Computed values

When triclinic Zr6ZnN (space group P-1, no. 2) is calculated with r²SCAN, the lattice parameter a is 5.089 Å, the lattice parameter b is 5.784 Å and the cell length c is 5.924 Å. When Y3RhGa3Si2 (space group P31m) is calculated with r²SCAN, the lattice parameter a is 6.868 Å and the cell length c is 4.200 Å. When a Pd-for-S substitution (PdS) in orthorhombic indium monosulfide (1-in-16 replacement) is calculated with PBEsol, the lattice parameter a is 4.266 Å, the lattice parameter b is 10.68 Å, the cell length c is 3.929 Å, the mean distance between the dopant and its 3 nearest neighbours is 2.681 Å and the volume change per atom is -2.966 %. We ran r²SCAN on a Sc-for-Ta substitution (ScTa) in tetragonal MgTiTa (space group P4/nmm, no. 129) (1-in-8 replacement) and found that its lattice parameter a is 3.297 Å, its cell length c is 10.73 Å, its mean distance between the dopant and its 14 nearest neighbours is 3.099 Å and its volume change per atom is 1.120 %.